With DFT-PBEsol, we obtain for the cubic NbFeCoSi (110) surface [F$\bar{4}$3m] (6.2 Å thick film) (remark: doubtful) a maximum site-projected spin moment of 0.411 μ_B.

Calculations on trigonal TiMo$_{3}$CN$_{3}$ [P3m1] with HSEsol yield a maximum site-projected spin moment of 0.418 μ_B.

Calculations on a Ta$_{Zr}$ center in t-ZrO$_{2}$ (12.5% Ta-doped) with DFT-PBEsol (remark: doubtful) yield a maximum site-projected spin moment of 0.533 μ_B.

Calculations on a neutral V$_{Ge}$ center (site 2 of 2) in orthorhombic PbGe$_{3}$O$_{8}$ [Immm] (24 atoms per supercell) with DFT-PBEsol (remark: doubtful) yield a maximum site-projected spin moment of 0.763 μ_B.

With DFT-PBE, we obtain for rhombohedral NaLiMgMn$_{3}$O$_{8}$ [R3m] a maximum site-projected spin moment of 2.468 μ_B and an energy of mixing ΔE$_{mix}$ (reference states: Li$_{2}$MgMn$_{3}$O$_{8}$ and Na$_{2}$MgMn$_{3}$O$_{8}$, both in space group R$\bar{3}$m) of 5.337 meV/atom.

Calculations on a sheet of CrSiTe3 [R-3] (3 layers) with hybrid DFT (HSE06) yield a maximum site-projected spin moment of 3.485 μ_B.

Calculations on a sheet of MnBi2Te4 with DFT (LDA) yield a maximum site-projected spin moment of 4.299 μ_B.

Calculations on trigonal LaNdO$_{3}$ [P3m1] with rSCAN yield a maximum site-projected spin moment of 2.646 μ_B.

With DFT-PBE, we obtain for the (11-20) surface of CaEu [P-6m2] (7.8 Å film) a maximum site-projected spin moment of 7.108 μ_B.

With DFT (LDA), we obtain for a 2D form of rhombohedral MnTiI$_{6}$ [R3] (1-layer) a maximum site-projected spin moment of 4.061 μ_B.

With DFT-PBEsol, we obtain for N substituting for O (next to 2 Ge and 1 Si) in GeSiO4 [P-421m] (12.5% N) (remark: doubtful) a maximum site-projected spin moment of 0.529 μ_B.

With PBE+U, we obtain for monoclinic Li$_{4}$Mn$_{3}$FeAs$_{4}$O$_{16}$ [Pm] (remark: not the ground state) a maximum site-projected spin moment of 4.700 μ_B.

Calculations on BaSrCuO3 [Pmmn] with DFT (r2SCAN) (remark: doubtful) yield a maximum site-projected spin moment of 0.156 μ_B.

With WC, we obtain for a thin film exposing the (110) face of CdO (t ≈ 9 Å, outermost Cd atoms replaced with Ni) a maximum site-projected spin moment of 0.803 μ_B.

With HSEsol, we obtain for LiCrF4 [P2/m] a maximum site-projected spin moment of 2.390 μ_B.

With r2SCAN+rVV10, we obtain for the monoclinic NiNbO$_{4}$ (010) surface [P2/c] (10.9 Å thick film) a maximum site-projected spin moment of 1.575 μ_B.

Calculations on the (110) surface of orthorhombic CrVO4 [Cmcm] (13.9 Å film) with DFT-PBE yield a maximum site-projected spin moment of 2.160 μ_B.

Calculations on tetragonal LiSr$_{2}$CoN$_{2}$ [P4$_{2}$/mnm] with mBJ yield a maximum site-projected spin moment of 1.728 μ_B.

Calculations on a neutral As$_{i}$ center in trigonal ordered In$_{0.5}$Ga$_{0.5}$As [P3m1] (36 atoms per supercell) with hybrid DFT (HSE06) yield a maximum site-projected spin moment of 0.159 μ_B.

With rev-vdW-DF2, we obtain for a sheet of MnBi2S2Te2 [R3m] (1 layer) a maximum site-projected spin moment of 4.186 μ_B.

With DFT-PBEsol, we obtain for the O'3-NaNiO$_{2}$ (100) surface (5.0 Å thick film) a maximum site-projected spin moment of 0.618 μ_B.

Calculations on H4MnO2BrCl [Cm] with optB86b-vdW (remark: not the ground state) yield a maximum site-projected spin moment of 4.447 μ_B.

With DFT (LDA), we obtain for a sheet of MnBiSbTe4 a maximum site-projected spin moment of 3.977 μ_B.

With DFT-PBEsol, we obtain for the trigonal CdMnTe$_{2}$ (11$\bar{2}$0) surface [P$\bar{3}$m1] (8.1 Å thick film) a maximum site-projected spin moment of 4.151 μ_B.